[r2SCAN on r2SCAN+rVV10 geometries] amorphous Si3N4 with 4.3 NH2 and 4.3 NH per nm², surface N atom (bonded to 3 Si, and to Zr of the adsorbate; 1.5 Å below the adsorbate-free surface's top heavy atom) beside intact adsorbed ZrCl4, coverage 0.86 per nm² (remark: one small patch, and a learned potential made the glass; the surface is metastable, as it has a lower form): N Bader charge (ground state) = -2.23 e, Bader charge of N with the core hole (hole charge included) = -1.72 e